At the r²SCAN+rVV10 level, the thallium yttrium bismuth selenide Tl2YBiSe4 (P2/m) shows an average net Bader charge per Tl atom of 0.56 e, an average net Bader charge per Y atom of 1.95 e, an average net Bader charge per Bi atom of 1.17 e and an average net Bader charge per Se atom of -1.06 e. According to DFT-r2SCAN, the Li-Tl compound Li2Tl (Cmcm) has an average net Bader charge per Li atom of 0.85 e and an average net Bader charge per Tl atom of -1.70 e. According to DFT-r2SCAN, the samarium platinum fluoride SmPtF7 (P2_1/c) has an average net Bader charge per Sm atom of 2.45 e, an average net Bader charge per Pt atom of 2.10 e and an average net Bader charge per F atom of -0.65 e. At the r²SCAN+U level, La4Mn5Si4O22 (C2/m) shows an average net Bader charge per La atom of 2.26 e, an average net Bader charge per Mn atom of 1.85 e, an average net Bader charge per Si atom of 3.32 e and an average net Bader charge per O atom of -1.44 e. At the DFT-r2SCAN level, Y2NiCu (Amm2) shows an average net Bader charge per Y atom of 1.49 e, an average net Bader charge per Ni atom of -1.57 e and an average net Bader charge per Cu atom of -1.41 e. At the DFT-r2SCAN level, KPd2F5 (Pnma) shows an average net Bader charge per K atom of 0.92 e, an average net Bader charge per Pd atom of 1.20 e and an average net Bader charge per F atom of -0.67 e. According to DFT-r2SCAN, Ca3Zn2Sn (Cmmm) has an average net Bader charge per Ca atom of 1.31 e, an average net Bader charge per Zn atom of -1.17 e and an average net Bader charge per Sn atom of -1.59 e. At the DFT-r2SCAN level, the cesium rubidium cerium fluoride Cs3Rb2CeF9 (P-3m1) shows an average net Bader charge per Cs atom of 0.91 e, an average net Bader charge per Rb atom of 0.89 e, an average net Bader charge per Ce atom of 2.61 e and an average net Bader charge per F atom of -0.79 e. According to DFT-r2SCAN, Ba(PF6)F (P-1) has an average net Bader charge per Ba atom of 1.77 e, an average net Bader charge per P atom of 4.00 e and an average net Bader charge per F atom of -0.82 e. At the DFT-r2SCAN level, the Ba-Zn-Ga compound Ba5Zn5Ga2 (C2/m) shows an average net Bader charge per Ba atom of 1.13 e, an average net Bader charge per Zn atom of -0.78 e and an average net Bader charge per Ga atom of -0.88 e. At the r²SCAN+rVV10 level, the actinium rhodium bromide Ac2RhBr (R-3m) shows an average net Bader charge per Ac atom of 1.50 e, an average net Bader charge per Rh atom of -2.11 e and an average net Bader charge per Br atom of -0.89 e. At the DFT-r2SCAN level, the Ni-Rh-Ga compound Ni3Rh3Ga2 (Pmmm) shows an average net Bader charge per Ni atom of 0.11 e, an average net Bader charge per Rh atom of -0.51 e and an average net Bader charge per Ga atom of 0.60 e. According to DFT-r2SCAN, Sc4GaC2Bi (P-6m2) has an average net Bader charge per Sc atom of 1.65 e, an average net Bader charge per Ga atom of -1.23 e, an average net Bader charge per C atom of -2.24 e and an average net Bader charge per Bi atom of -0.89 e. At the r²SCAN+rVV10 level, the potassium thulium selenide KTmSe2 (R-3m) shows an average net Bader charge per K atom of 0.79 e, an average net Bader charge per Tm atom of 1.92 e and an average net Bader charge per Se atom of -1.36 e. According to DFT-r2SCAN, Al3Sn(BO3)4 (R32) has an average net Bader charge per Al atom of 2.61 e, an average net Bader charge per Sn atom of 2.00 e, an average net Bader charge per B atom of 2.43 e and an average net Bader charge per O atom of -1.63 e. At the r²SCAN+rVV10 level, the rubidium lithium tin telluride RbLiSnTe2 (C2/m) shows an average net Bader charge per Rb atom of 0.80 e, an average net Bader charge per Li atom of 0.87 e, an average net Bader charge per Sn atom of 0.50 e and an average net Bader charge per Te atom of -1.09 e.